Calculated properties

Formula; System; Method; Remark; Result
monoclinic HfO2(001) film on an amorphous SiO2 substrate; "O vacancy (charge -2; 2.5 Å into the monoclinic HfO2 from the interface; nearest its centre are Hf at 1.8 Å, Hf at 2.0 Å and Hf at 2.2 Å) in a stack"; PBEsol on HSE06 geometries; "atoms' shifts narrowly missed their lab check; one small model of the interface"; "initial-state Hf 4f binding-energy shift caused by the defect (one atom 1.8 Å from the defect's centre) -1.37 eV; initial-state Hf 4f binding-energy shift caused by the defect (one atom 2.0 Å from the defect's centre) -1.28 eV; initial-state Hf 4f binding-energy shift caused by the defect (one atom 2.2 Å from the defect's centre) -1.03 eV; initial-state Hf 4f binding-energy shift caused by the defect (one atom 2.3 Å from the defect's centre) -0.59 eV; initial-state O 1s binding-energy shift caused by the defect (one atom 2.5 Å from the defect's centre) -0.43 eV; initial-state O 1s binding-energy shift caused by the defect (mean over 2 atoms 2.6 Å from the defect's centre, the lower in value of 2 sorts there) -0.43 eV"
HfO2 (monoclinic, (010) orientation) between TiN(001) electrode layers; "O vacancy (4.4 Å into the monoclinic HfO2(010) from the electrode's outer plane; nearest its centre are Hf at 2.0 Å, Hf at 2.0 Å and Hf at 2.1 Å) in a stack"; PBEsol on r2SCAN geometries; "atoms' shifts narrowly missed their lab check; one small model of the interface; the stack has a lower, rebuilt form"; "initial-state Hf 4f binding-energy shift caused by the defect (one atom 3.5 Å from the defect's centre) 0.01 eV; initial-state O 1s binding-energy shift caused by the defect (one atom 3.7 Å from the defect's centre) -0.04 eV; initial-state O 1s binding-energy shift caused by the defect (one atom 3.8 Å from the defect's centre) -0.04 eV"